First-principles data

Q: What does PBEsol on HSE06 geometries give for interstitial Sc in diamond cubic Si [Fd-3m] (charge +1, spin 1, about C3v symmetry, nucleus: Si with 4 Si at 2.31 to 2.44 Å and 1 Sc at 2.55 Å, 2.55 Å from the atom with the most spin) (remark: the ground state is unsure; the isotropic part lacks core polarization)?
A: The isotropic hyperfine constant a(²⁹Si) is 3.56 MHz and the anisotropic ²⁹Si hyperfine constant b (A∥ = a + 2b) is 0.28 MHz.

Task: estimate the r2SCAN on HSE06 geometries result for Ti on Si's site in beta-Si3N4 [P63/m] (charge -1, spin 1/2, about Cs symmetry, nucleus: Si with 4 N at 1.67 to 1.76 Å, 2.97 Å from the atom with the most spin) (remark: the isotropic part lacks core polarization).
Answer: isotropic hyperfine constant a(²⁹Si) -29.6 MHz and anisotropic ²⁹Si hyperfine constant b (A∥ = a + 2b) -0.94 MHz